α-WB (space group I4₁/amd) by r2SCAN + Boltzmann transport (remark: this method missed its lab check) -> ρ_a(673 K), phonon-limited 33.9 micro-ohm cm, ρ_ph along the c axis at 673 K 47.7 micro-ohm cm, phonon-limited electrical resistivity at 673 K, averaged over directions 37.5 micro-ohm cm
Lu₂Ni₂Al (space group Immm) by r2SCAN + spin-orbit coupling + Boltzmann transport (remark: the same calculation in r2SCAN missed its lab check) -> ρ_a(673 K), phonon-limited 26.7 micro-ohm cm, phonon-limited electrical resistivity along b at 673 K 113 micro-ohm cm, ρ_ph along the c axis at 673 K 57.0 micro-ohm cm, phonon-limited electrical resistivity at 673 K, averaged over directions 46.9 micro-ohm cm
monoclinic CoGe (space group C2/m) by RPBE + Boltzmann transport (remark: the same calculation in r2SCAN missed its lab check) -> electron–phonon-limited resistivity ρ_xx(673 K) along a 138 micro-ohm cm, yy component of the phonon-limited resistivity tensor at T = 673 K, b direction 17.8 micro-ohm cm, phonon-limited resistivity at 673 K, zz component 106 micro-ohm cm, ρ_xz at 673 K (phonon-limited) 5.98 micro-ohm cm, phonon-limited electrical resistivity at 673 K, averaged over directions 41.2 micro-ohm cm
TiRuP (space group P6̄2m) by RPBE + Boltzmann transport (remark: the same calculation in r2SCAN missed its lab check; the phonons aren't converged; the lattice has imaginary phonons at 295 K in one or more functionals; the mean free path is too short for Boltzmann transport to be reliable) -> ρ_a(673 K), phonon-limited 948 micro-ohm cm, ρ_ph along the c axis at 673 K 271 micro-ohm cm, phonon-limited electrical resistivity at 673 K, averaged over directions 517 micro-ohm cm